Computed values

According to r²SCAN, AgCO2 in P21/c has an effective LO phonon energy ħω_LO of 27 meV.